Calculated properties

[r2SCAN on r2SCAN+rVV10 geometries] clean m-ZrO₂(1̄11), surface Zr atom (bonded to 6 O, and to N of the adsorbate; 0.9 Å below the adsorbate-free surface's top heavy atom; one of 2 alike) beside intact adsorbed Sn(NMe2)4, surface concentration Γ = 0.75 nm⁻²: net Bader charge of the zirconium atom in the ground state = 2.63 e, peak-to-peak variation of the initial-state zirconium 3d5/2 shift among like atoms = 0.20 eV